crystal & symmetry & system & method & result \\
\hline
MgCaBa & I4mm, No. 107 & (110) in-plane biaxial strain of +2%, no out-of-plane cell relaxation & MS1 & density of states within about 0.2 eV of the Fermi level 1.113 states/eV per atom; mean Fermi velocity 3.244 10⁵ m/s; energy relative to the unstrained cell 3.382 meV/atom; mean in-plane stress, positive in tension 0.724 GPa \\
HfWVN3 & Imm2 & - & DFT (LDA) & density of states within about 0.2 eV of the Fermi level 0.465 states/eV per atom \\
InB$_4$P$_5$ & R3m, No. 160 & - & DFT-HSE06 & density of states within about 0.2 eV of the Fermi level 0.097 states/eV per atom \\
Mo$_5$Nb$_2$V & I4/mmm, No. 139 & - & DFT-HSE06 & density of states within about 0.2 eV of the Fermi level 0.393 states/eV per atom \\
RhRuBaP$_2$ & I$\bar{4}$m2, No. 119 & - & DFT-HSE06 & density of states within about 0.2 eV of the Fermi level 0.263 states/eV per atom; shear modulus (Hill average) 57.65 GPa; Young's modulus (Hill average) 145.4 GPa; elastic constant C11 235.0 GPa; elastic constant C12 85.99 GPa; elastic constant C13 49.84 GPa \\
TlIrBe$_4$ & F$\bar{4}$3m, No. 216 & - & DFT-r2SCAN & density of states within about 0.2 eV of the Fermi level 0.173 states/eV per atom \\
VNbTaSi$_6$ & P2, No. 3 & - & DFT-HSE06 & density of states within about 0.2 eV of the Fermi level 0.310 states/eV per atom \\
ordered Hf$_{0.25}$Zr$_{0.75}$N & Pmmm, No. 47 & - & optPBE-vdW & density of states within about 0.2 eV of the Fermi level 0.331 states/eV per atom \\
AlMnCr & I4mm, No. 107 & - & LAK & density of states within about 0.2 eV of the Fermi level 0.559 states/eV per atom; mean Fermi velocity 3.118 10⁵ m/s \\
GaAuSrBa & R3m, No. 160 & - & vdW-DF3-opt1 & density of states within about 0.2 eV of the Fermi level 0.812 states/eV per atom; mean Fermi velocity 2.717 10⁵ m/s \\
Sr2AlIn3 & Cm & - & DFT-HSE06 & density of states within about 0.2 eV of the Fermi level 0.247 states/eV per atom \\
AlGaTi & P$\bar{6}$m2, No. 187 & cell parameters taken from ScGaAl & SCAN & density of states within about 0.2 eV of the Fermi level 0.659 states/eV per atom; mean Fermi velocity 3.765 10⁵ m/s \\
Pd$_4$Mo & I4/m, No. 87 & (001) in-plane biaxial strain of +3%, no out-of-plane cell relaxation & DFT-PBEsol & density of states within about 0.2 eV of the Fermi level 0.852 states/eV per atom; energy relative to the unstrained cell 36.79 meV/atom; mean in-plane stress, positive in tension 12.40 GPa \\
CrV$_7$ & I4/mmm, No. 139 & +3% biaxial strain parallel to (001) & DFT-HSE06 & density of states within about 0.2 eV of the Fermi level 0.922 states/eV per atom; energy relative to the unstrained cell 4.426 meV/atom; mean in-plane stress, positive in tension 2.790 GPa \\
AlZnMn$_4$ & Cmmm, No. 65 & - & DFT-r2SCAN & density of states within about 0.2 eV of the Fermi level 0.835 states/eV per atom \\
Pt$_3$SiGe$_4$ & R3m, No. 160 & - & r²SCAN+SOC & density of states within about 0.2 eV of the Fermi level 0.376 states/eV per atom \\